Calculated properties

Compound	Symmetry	System	Method	Remark	Result
TaC (tantalum(IV) carbide)	Fm-3m, #225	isolated 1.11 nm thick (110) slab, 7 atomic layers	RPBE on rescaled r2SCAN geometries	this method missed its lab check on elements' work functions	workfunction ϕ 3.88 eV
GaN(10-10), with one F on each top Ga and one H on each top N	-	N atom (in C8H25HfN4; bonded to H, 2 C and Hf; donating an H bond to N) of reacted Hf(NMe2)4 (turned into C8H25HfN4 (with H from the slab, on F)), coverage 1.01 per nm²	r2SCAN ΔSCF on r2SCAN+rVV10 geometries	its lab check passed, but had no case like this; other products may be lower	BE(N 1s) relative to E_vac of the surface prior to adsorption (single-line experimental calibration) 405.40 eV; N 1s binding energy shift relative to the substrate peak 1.68 eV; ΔBE_initial(N 1s) vs. substrate peak 0.05 eV; relaxation contribution to the N 1s chemical shift with respect to the substrate peak 1.63 eV
alpha-aluminum(III) oxide	-	C_O, net spin 1 μB at charge +1 and 2 μB at charge 0	HSE06	one charge is never the lowest (negative U); a lower electronic state was found; one vibration describes it poorly; such values missed their lab check	Huang–Rhys factor in charge state +1, starting from the geometry of charge state 0 23; effective vibrational quantum ħΩ at charge +1 along the generalized coordinate Q between charge states +1 and 0 77 meV; Huang–Rhys factor in charge state 0, starting from the geometry of charge state +1 89; effective vibrational quantum ħΩ at charge 0 along the generalized coordinate Q between charge states +1 and 0 54 meV
Al0.75Sc0.25N:O in the held-flat layered hexagonal structure, O on 6.25% of anion sites, compensating cation vacancies on 2.08% of cation sites	-	clamped to the wurtzite phase's (0001) plane at +3% biaxial strain, one quasi-random Al35Sc12N45O3 cell	LDA	not checked against measurements	energy referenced to the wurtzite film 68.0 meV per formula unit
α-cristobalite SiO2(101) with 4.9 single silanols per nm²	-	adsorbed product of the step O-H* + SbCl3 → O-SbCl2* + HCl, coverage 0.61 per nm²	r2SCAN on r2SCAN+rVV10 geometries	the product may have lower forms	vacuum level with the adsorbate relative to that of the adsorbate-free surface 0.11 eV
the gas-phase protolysis VCl4 + HI → VCl3I + HCl	-	-	ωB97X-D3(BJ)	-	Δ_rS(298 K, 1 bar) 9.0 J/(mol K); ZPE correction to ΔH_rxn 2.0 kJ/mol
gaseous IrCp(C2Me2)(CO)	-	name: (2-butyne)(carbonyl)(cyclopentadienyl)iridium	binary-encounter-Bethe (BEB) theory on G0W0 levels//ωB97X-D3(BJ)	not checked against measurements	Maxwell-averaged electron ionisation rate coefficient ⟨σv⟩ at T_e = 2 eV 2e-15 m³/s; Maxwell-averaged electron ionisation rate coefficient ⟨σv⟩ at T_e = 3 eV 1.1e-14 m³/s; Maxwell-averaged electron ionisation rate coefficient ⟨σv⟩ at T_e = 5 eV 5.8e-14 m³/s; Maxwell-averaged electron ionisation rate coefficient ⟨σv⟩ at T_e = 10 eV 2.6e-13 m³/s
Mg-Zr co-doped wurtzite AlN with 16.7% Mg and 16.7% Zr on the cation sites	-	(0001) film at +2% biaxial strain, one quasi-random Al32Mg8Zr8N48 cell, uniform polarization reversal through the layered hexagonal structure	LDA	not checked against measurements	ferroelectric switching energy barrier 104.3 meV per formula unit; energy offset of the reversed-polarization state from the starting state, without dopant migration -6.7 meV per formula unit; switched charge density along c divided by two (P_s) 99.2 μC/cm2
ligand redistribution Sn(CH3)4(g) + Si2H6(g) → SnH(CH3)3(g) + CH3SiH2SiH3(g)	-	-	ωB97M-V//ωB97X-D3(BJ)	not checked against measurements	298 K activation enthalpy for the singlet channel measured from the separated-reactant asymptote 242.7 kJ/mol
Ta(CH3)3(NH2)Cl + NH3 → Ta(CH3)3(NH2)2 + HCl (gas-phase protonolysis)	-	-	CCSD(T)//ωB97X-D3(BJ)	the same calculation in ωB97M-V missed its lab check on activation energies; the saddle lies below the separated products; a lower saddle may exist; its basis overbinds saddles with such heavy atoms, so the barrier is probably too low	298 K activation enthalpy for the singlet channel measured from the separated-reactant asymptote 66.7 kJ/mol
TaB2 (tantalum diboride)	P6/mmm, #191	Be_B	optB86b-vdW on r2SCAN geometries	not checked against measurements	heat of solution of beryllium (references: bulk Be and bulk B) -0.24 eV
reaction Ru(chd)(CO)3* → Ru(chd)(CO)2* + CO* on Al-terminated RuAl(100) precovered with 4.3 C2H5 per nm²	-	1.61 nm² cell, chd: 1,3-cyclohexadiene	harmonic transition-state theory on optB88-vdW//rev-vdW-DF2	the same calculation in rev-vdW-DF2 missed its lab check on clean surfaces' barriers; the saddle has no imaginary mode on a rigid slab; DFT didn't follow the whole path; may be too fast, as any rise to the separated fragments isn't counted	log10 k_f(200 °C) in s⁻¹ -3.4; log10 k_f(300 °C) in s⁻¹ -1.2; log10 k_f(400 °C) in s⁻¹ 0.4; log10 of the reactive uptake coefficient at 300 °C, excluding site blocking by the layer -11.8
polar orthorhombic Hf0.5Zr0.5O2 (space group 29) with cation-site Ag at 6.25% and compensating O vacancies on 4.69% of the O sublattice	-	stress-free, one quasi-random Hf15Zr15Ag2O61 cell, single domain, axis 1 the long one and 3 along the polarization as counted from fluorite	PBEsol	not checked against measurements; functionals disagree widely	piezoelectric coefficient d33 -0.9 pm/V; d33,f (clamped film, along c) -1.50 pm/V
a-InGaZnO (In:Ga:Zn = 2:3:1)	-	Ga atom (bonded to 4 O; 2.85 Å from the defect) at an O vacancy holding one H (charge +1; as H on metal; the missing O was bonded to 2 In and 1 Ga; nearest metals Ga at 1.9 Å, In at 1.9 Å, In at 2.5 Å, Ga at 2.9 Å and Zn at 3.0 Å)	LAK on r2SCAN geometries	such values missed their lab check; a learned potential made the glass	⁷¹Ga quadrupole coupling constant (C_Q) 6.2 MHz
reaction CH3* → CH2* + H* on Si-terminated tetragonal MoSi2(112) precovered with 6.5 CH3 per nm²	-	1.24 nm² cell	harmonic transition-state theory on r2SCAN+rVV10//rev-vdW-DF2	the same calculation in rev-vdW-DF2 missed its lab check on clean surfaces' barriers; the surface itself rearranges; the layer rearranges into a higher form than its reference, and a lower one may exist; the layer has a lower arrangement that the search missed; may include a further rebuilding of the surface	log10 k_f(200 °C) in s⁻¹ 10.5; log10 k_f(300 °C) in s⁻¹ 10.8; log10 k_f(400 °C) in s⁻¹ 11.1
wz-Zn0.67Mg0.33O with a cation-site Be concentration of 4.17%	-	stress-free, one quasi-random Zn30Mg16Be2O48 cell	r2SCAN+rVV10	-	average QTAIM atomic charge of Zn 1.28 e; average QTAIM atomic charge of Mg 1.73 e; average QTAIM atomic charge of Be 1.77 e; average QTAIM atomic charge of O -1.45 e
monoclinic HfO2, space group P21/c, with Mg on 3.12% and W on 3.12% of cation sites	-	stress-free, one quasi-random Hf30MgWO64 cell	LDA	not checked against measurements	relative energy with respect to the ferroelectric Pca2_1 phase -47.9 meV per formula unit
Ru(0001)-(2×2) with 0.25 ML of O in hcp sites	-	surface Ru atom (bonded to 9 Ru, and to I of the adsorbate; 1.2 Å below the adsorbate-free surface's top heavy atom; one of 3 alike) beside intact adsorbed SiI4, coverage 0.99 per nm²	RPBE ΔSCF on r2SCAN+rVV10 geometries	its lab check passed, but had no case like this; at best metastable, as a reacted form is lower	BE(Ru 3d5/2) relative to the Fermi edge with single-line experimental calibration 279.66 eV; Ru 3d5/2 binding energy shift relative to the substrate peak -0.33 eV
zinc-blende CdTe	F-43m	Ti on Cd's site	r2SCAN+rVV10 with HSE06 band edges	this method missed its lab check	maximum stable charge state 2 e; minimum stable charge q_min 0.00 e
hydroxylated (001) surface of monoclinic ZrO2 with 7.5 bridging OH groups per nm²	-	surface O atom (bonded to 2 Zr, and to Hf of the adsorbate; 0.7 Å below the adsorbate-free surface's top heavy atom; one of 2 alike) beside the adsorbed product of the step O-H* + Hf(NMe2)4 → O-Hf(NMe2)3* + HNMe2, coverage 0.93 per nm²	PBEsol ΔSCF on r2SCAN+rVV10 geometries	its lab check passed, but had no case like this; the product may have lower forms	BE(O 1s) relative to E_vac of the surface prior to adsorption (single-line experimental calibration) 534.75 eV; O 1s binding energy shift relative to the substrate peak -0.39 eV
wz-Zn0.67Mg0.33O with a cation-site Sr concentration of 16.7%	-	stress-free, one quasi-random Zn24Mg16Sr8O48 cell, uniform polarization reversal through the layered hexagonal structure	r2SCAN+rVV10	not checked against measurements	ferroelectric switching energy barrier 64.5 meV per formula unit; energy offset of the reversed-polarization state from the starting state, without dopant migration -5.5 meV per formula unit; switched charge density along c divided by two (P_s) 71.5 μC/cm2
silicon (100) surface (2×1) whose dimers each carry one hydrogen atom and one OH group, with all the groups on the same side of the row	-	O atom (bonded to 2 Si of the surface) of reacted SOCl2 (split into Cl2S (with no bond to the surface) and O (on Si)), coverage 0.85 per nm²	r2SCAN on r2SCAN+rVV10 geometries	the surface is metastable, as it has a lower form; other products may be lower	ground-state partial charge on O from Bader analysis -1.63 e; Bader charge of O with the core hole (hole charge included) -0.96 e; extra electrons in the adsorbate's Bader volumes with the core hole relative to the ground state (overestimate of charge transfer) 0.28
one O atom on free-standing monolayer h-BN with a single B vacancy whose 3 rim atoms are replaced by O	-	where it lands	r2SCAN+rVV10	-	harmonic wavenumber ν̃ of the highest-frequency guest mode (rigid membrane) 698 cm⁻¹; 2nd largest harmonic wavenumber from the guest-only partial Hessian (sheet frozen) 578 cm⁻¹; guest harmonic frequency ω (mode 3 in descending order, sheet held stationary) 356 cm⁻¹
a free-standing (010) film of 6 cation layers cut from polar orthorhombic (Pca21) HfO2	-	polar axis c, 2×1 cell, bare, doped with 2 La for Hf and 1 O vacancy per 53 Å² cell, dopants in the second cation layer at the face with the higher vacuum level before doping	PBEsol on r2SCAN+rVV10 geometries	not checked against measurements	La doping energy ΔE with uptake of La2O3 (hexagonal) and release of HfO2 (monoclinic) -0.513 eV per La; dopant-induced change in the vacuum energy difference across the slab (surface with higher E_vac before doping minus the opposite surface) -0.42 eV